DFT results

When Mg_i in Y4ZnSi3 (Pmm2) is calculated with r2SCAN meta-GGA (remark: with one Zn atom pushed out of its site), the insertion voltage for a single Mg atom is -1.05 V and the V(host + one Mg atom) − V(host) is 23.0 Å³. When interstitial Mg in GeSiS4 (I-4) is calculated with r2SCAN meta-GGA, the insertion voltage for a single Mg atom is 0.28 V, the V(host + one Mg atom) − V(host) is 29.0 Å³ and the total magnetic moment of the cell with one extra Mg atom relative to the pristine cell is 0.00 μ_B. When Mg_i in WC-type VN is calculated with r2SCAN meta-GGA, the insertion voltage for a single Mg atom is -4.96 V, the V(host + one Mg atom) − V(host) is 16.4 Å³ and the total magnetic moment of the cell with one extra Mg atom relative to the pristine cell is 0.00 μ_B. We ran r2SCAN meta-GGA on Mg_i in GaZr4N3 (P63/mmc) (remark: with one Ga atom pushed out of its site) and found that its insertion voltage for a single Mg atom is -0.44 V and its V(host + one Mg atom) − V(host) is 13.3 Å³. We ran r²SCAN+rVV10 on interstitial Mg in Ga4SnSb2Te (I-42m) (remark: with one Ga atom pushed out of its site) and found that its insertion voltage for a single Mg atom is -0.49 V and its V(host + one Mg atom) − V(host) is 25.7 Å³. We ran r2SCAN meta-GGA on interstitial Mg in Sr4Bi6O19 (I23) (remark: with one Bi atom pushed out of its site) and found that its insertion voltage for a single Mg atom is 2.53 V and its V(host + one Mg atom) − V(host) is 6.4 Å³. When Mg_i in fct CoPt is calculated with r2SCAN meta-GGA, the insertion voltage for a single Mg atom is -0.50 V, the V(host + one Mg atom) − V(host) is 21.4 Å³ and the total magnetic moment of the cell with one extra Mg atom relative to the pristine cell is 0.62 μ_B. We ran r2SCAN meta-GGA on interstitial Mg in Fe3Al2Si3 (P-1) (remark: with one Al atom pushed out of its site) and found that its insertion voltage for a single Mg atom is -1.67 V and its V(host + one Mg atom) − V(host) is 21.2 Å³. We ran r²SCAN+rVV10 on Mg_i in Cd2ZnSe2S (Cmc21) (remark: with one Cd atom pushed out of its site) and found that its insertion voltage for a single Mg atom is -0.54 V and its V(host + one Mg atom) − V(host) is 20.0 Å³. We ran r2SCAN meta-GGA on Mg_i in Gd3Ga5O12 (Ia-3d) and found that its insertion voltage for a single Mg atom is -1.13 V, its V(host + one Mg atom) − V(host) is 15.2 Å³ and its total magnetic moment of the cell with one extra Mg atom relative to the pristine cell is 0.00 μ_B. When interstitial Mg in V3B2 (P4/mbm) is calculated with r2SCAN meta-GGA (remark: with one B atom pushed out of its site), the insertion voltage for a single Mg atom is -4.29 V and the V(host + one Mg atom) − V(host) is 21.2 Å³.